Simulation summary

formula	symmetry	system	theory	remark	result	experiment
Hf1 S1 Se1	C2/m	freestanding sheet, 2-layer slab	DFT (LDA)	-	electron affinity χ 5.39 eV	-
magnesium tantalum nitride (MgTaN₂)	I4₁/amd	-	MS-B86bl	doubtful: it includes the strain energy of another functional's geometry	ΔH_f -0.96 eV/atom	-
rocksalt baria	Fm3̄m	substitutional Mg on the Ba site (Mg_Ba), site fraction 1/16	HSE12	-	calculated widest band gap in the vicinity of the Fermi level 3.967 eV; calculated highest occupied to lowest unoccupied eigenvalue gap 3.967 eV	undoped BaO (Fm-3m): band gap 4.2 eV (single crystal)
RbCrI3	C2/m	(100) surface, 20.4 Å film	hybrid DFT (HSE06)	-	ionisation energy 5.18 eV	-
Al₂CO (aluminium monoxycarbide)	P4̄m2	substitutional Ge on the C site (Ge_C), site fraction 1/8	DFT (LDA)	-	calculated highest occupied to lowest unoccupied eigenvalue gap 0.086 eV	-
Cd1 Li1 Mg1 Sc1 Te4	C2	-	DFT-PBEsol	-	energy of mixing ΔE_mix (reference states: LiCd₂ScTe₄ and LiMg₂ScTe₄, both in space group I4̄2m) 0.656 meV/atom	-
Ge3 Sb2 Se1 Te5	Cm	neutral Ge vacancy (V_Ge) (site 1 of 3), supercell of 33 atoms	hybrid DFT (HSE06)	-	electronic DOS in a window of about ±0.4 eV centered on the Fermi energy 0.230 states/eV per atom	-
intermetallic ZrTaCo₃Ni	R3m	-	DFT-PBEsol	-	ρ_calc 11.05 g/cm³; nearest-neighbor distance averaged over all atoms 2.505 Å; lattice parameter along the a axis 4.773 Å; lattice constant c 11.60 Å; average nearest-neighbor distance around Co (CN = 6) 2.382 Å; average nearest-neighbor distance around Ni (CN = 6) 2.374 Å	-